DFT results

r²SCAN run on CuGeIrS4 (Imma), 193Ir Mössbauer spectrum finished: quadrupole splitting ΔEQ of Ir = -1.43 mm/s, principal EFG component Vzz at the Ir site = -8.37 ×10²¹ V/m², electric field gradient asymmetry η at the iridium nucleus = 0.84
r2SCAN+rVV10 run on IrWTe4 (Cm), 193Ir Mössbauer parameters finished: quadrupole splitting ΔEQ of Ir = 1.80 mm/s, principal EFG component Vzz at the Ir site = 11.7 ×10²¹ V/m², electric field gradient asymmetry η at the iridium nucleus = 0.06
r²SCAN run on ScRhAu2 (P4/mmm), 197Au Mössbauer spectrum finished: quadrupole splitting ΔEQ of Au = 1.46 mm/s, principal EFG component Vzz at the Au site = 13.1 ×10²¹ V/m², electric field gradient asymmetry η at the gold nucleus = 0.55
r2SCAN+rVV10 run on K5AuO2 (Cmcm), 197Au Mössbauer parameters finished: quadrupole splitting ΔEQ of Au = 0.32 mm/s, principal EFG component Vzz at the Au site = 2.90 ×10²¹ V/m², electric field gradient asymmetry η at the gold nucleus = 0.53
r2SCAN+rVV10 run on CsAg2AuBr8 (P-1), 197Au Mössbauer spectrum finished: quadrupole splitting ΔEQ of Au = 0.55 mm/s, principal EFG component Vzz at the Au site = 4.76 ×10²¹ V/m², electric field gradient asymmetry η at the gold nucleus = 0.77
r²SCAN run on Zr2VAu (P4/mmm), 197Au Mössbauer parameters finished: quadrupole splitting ΔEQ of Au = -2.67 mm/s, principal EFG component Vzz at the Au site = -25.2 ×10²¹ V/m², electric field gradient asymmetry η at the gold nucleus = 0.00
r²SCAN run on Y6Ir5Au (Immm), 197Au Mössbauer parameters finished: quadrupole splitting ΔEQ of Au = -0.25 mm/s, principal EFG component Vzz at the Au site = -2.26 ×10²¹ V/m², electric field gradient asymmetry η at the gold nucleus = 0.47
r²SCAN run on BaIr3Si2 (P6/mmm), 193Ir Mössbauer parameters finished: quadrupole splitting ΔEQ of Ir = 0.96 mm/s, principal EFG component Vzz at the Ir site = 6.02 ×10²¹ V/m², electric field gradient asymmetry η at the iridium nucleus = 0.44
r2SCAN+rVV10 run on BaAuSb (I41md), 197Au Mössbauer parameters finished: quadrupole splitting ΔEQ of Au = 4.95 mm/s, principal EFG component Vzz at the Au site = 46.7 ×10²¹ V/m², electric field gradient asymmetry η at the gold nucleus = 0.00
r²SCAN run on cubic Laves phase Au2Bi, 197Au Mössbauer parameters finished: quadrupole splitting ΔEQ of Au = -2.86 mm/s, principal EFG component Vzz at the Au site = -27.0 ×10²¹ V/m², electric field gradient asymmetry η at the gold nucleus = 0.00
r²SCAN run on Ba5PdAu (C2/c), 197Au Mössbauer parameters finished: quadrupole splitting ΔEQ of Au = -3.21 mm/s, principal EFG component Vzz at the Au site = -30.0 ×10²¹ V/m², electric field gradient asymmetry η at the gold nucleus = 0.23
r²SCAN run on RuIrO4 (Cmmm), 193Ir Mössbauer parameters finished: quadrupole splitting ΔEQ of Ir = -2.37 mm/s, principal EFG component Vzz at the Ir site = -14.0 ×10²¹ V/m², electric field gradient asymmetry η at the iridium nucleus = 0.79
r²SCAN run on Ir2Al2Si (P-3m1), 193Ir Mössbauer parameters finished: quadrupole splitting ΔEQ of Ir = -0.95 mm/s, principal EFG component Vzz at the Ir site = -6.15 ×10²¹ V/m², electric field gradient asymmetry η at the iridium nucleus = 0.00
r²SCAN run on Sc4CoAu (C2/c), 197Au Mössbauer parameters finished: quadrupole splitting ΔEQ of Au = -2.19 mm/s, principal EFG component Vzz at the Au site = -20.4 ×10²¹ V/m², electric field gradient asymmetry η at the gold nucleus = 0.30
r²SCAN run on CuAuZn4 (C2/m), 197Au Mössbauer parameters finished: quadrupole splitting ΔEQ of Au = -0.35 mm/s, principal EFG component Vzz at the Au site = -3.05 ×10²¹ V/m², electric field gradient asymmetry η at the gold nucleus = 0.67
r²SCAN run on Cr2NiIr (P4/mmm), 193Ir Mössbauer parameters finished: quadrupole splitting ΔEQ of Ir = -0.01 mm/s, principal EFG component Vzz at the Ir site = -0.054 ×10²¹ V/m², electric field gradient asymmetry η at the iridium nucleus = 0.00
r²SCAN run on CaIrGe2 (Cmcm), 193Ir Mössbauer parameters finished: quadrupole splitting ΔEQ of Ir = -1.70 mm/s, principal EFG component Vzz at the Ir site = -10.5 ×10²¹ V/m², electric field gradient asymmetry η at the iridium nucleus = 0.52
r²SCAN run on BaAuZn (P63/mmc), 197Au Mössbauer parameters finished: quadrupole splitting ΔEQ of Au = 2.78 mm/s, principal EFG component Vzz at the Au site = 26.2 ×10²¹ V/m², electric field gradient asymmetry η at the gold nucleus = 0.00
r²SCAN run on Sc6Ni5Ir (Cmmm), 193Ir Mössbauer spectrum finished: quadrupole splitting ΔEQ of Ir = -0.08 mm/s, principal EFG component Vzz at the Ir site = -0.52 ×10²¹ V/m², electric field gradient asymmetry η at the iridium nucleus = 0.44
r²SCAN run on BaMgIrIn2 (P4/mmm), 193Ir Mössbauer parameters finished: quadrupole splitting ΔEQ of Ir = 0.84 mm/s, principal EFG component Vzz at the Ir site = 5.43 ×10²¹ V/m², electric field gradient asymmetry η at the iridium nucleus = 0.00
r²SCAN run on YbAuGaAl2 (I4mm), 197Au Mössbauer parameters finished: quadrupole splitting ΔEQ of Au = -1.25 mm/s, principal EFG component Vzz at the Au site = -11.8 ×10²¹ V/m², electric field gradient asymmetry η at the gold nucleus = 0.00
r²SCAN run on Cu2AuZnAl (P21/m), 197Au Mössbauer parameters finished: quadrupole splitting ΔEQ of Au = 2.14 mm/s, principal EFG component Vzz at the Au site = 19.2 ×10²¹ V/m², electric field gradient asymmetry η at the gold nucleus = 0.56
r2SCAN+rVV10 run on LiAuI6 (P-1), 197Au Mössbauer parameters finished: quadrupole splitting ΔEQ of Au = 0.84 mm/s, principal EFG component Vzz at the Au site = 7.55 ×10²¹ V/m², electric field gradient asymmetry η at the gold nucleus = 0.56
r²SCAN run on Pd14AuIn (Amm2), 197Au Mössbauer parameters finished: quadrupole splitting ΔEQ of Au = 1.13 mm/s, principal EFG component Vzz at the Au site = 10.5 ×10²¹ V/m², electric field gradient asymmetry η at the gold nucleus = 0.31
r2SCAN+rVV10 run on KIrH2Cl8 (P-1), 193Ir Mössbauer parameters finished: quadrupole splitting ΔEQ of Ir = 4.16 mm/s, principal EFG component Vzz at the Ir site = 24.6 ×10²¹ V/m², electric field gradient asymmetry η at the iridium nucleus = 0.77
r²SCAN run on SrAu2Ga (R-3m), 197Au Mössbauer parameters finished: quadrupole splitting ΔEQ of Au = 2.40 mm/s, principal EFG component Vzz at the Au site = 22.6 ×10²¹ V/m², electric field gradient asymmetry η at the gold nucleus = 0.00
r²SCAN run on Sr8Mg2Au (C2/m), 197Au Mössbauer parameters finished: quadrupole splitting ΔEQ of Au = -2.03 mm/s, principal EFG component Vzz at the Au site = -17.7 ×10²¹ V/m², electric field gradient asymmetry η at the gold nucleus = 0.70
r²SCAN run on CuAu2Zn4 (R-3m), 197Au Mössbauer parameters finished: quadrupole splitting ΔEQ of Au = 0.11 mm/s, principal EFG component Vzz at the Au site = 1.02 ×10²¹ V/m², electric field gradient asymmetry η at the gold nucleus = 0.00
r²SCAN run on CaLaMg2Au4 (P4/mmm), 197Au Mössbauer spectrum finished: quadrupole splitting ΔEQ of Au = 0.16 mm/s, principal EFG component Vzz at the Au site = 1.46 ×10²¹ V/m², electric field gradient asymmetry η at the gold nucleus = 0.64
r²SCAN run on GdIr2B2 (Fddd), 193Ir Mössbauer parameters finished: quadrupole splitting ΔEQ of Ir = 3.63 mm/s, principal EFG component Vzz at the Ir site = 23.4 ×10²¹ V/m², electric field gradient asymmetry η at the iridium nucleus = 0.15
r²SCAN run on Ca2PtAuAl4 (Amm2), 197Au Mössbauer parameters finished: quadrupole splitting ΔEQ of Au = -1.09 mm/s, principal EFG component Vzz at the Au site = -9.55 ×10²¹ V/m², electric field gradient asymmetry η at the gold nucleus = 0.71
r²SCAN run on Np2MnIr3 (R-3m), 193Ir Mössbauer parameters finished: quadrupole splitting ΔEQ of Ir = -3.68 mm/s, principal EFG component Vzz at the Ir site = -23.1 ×10²¹ V/m², electric field gradient asymmetry η at the iridium nucleus = 0.47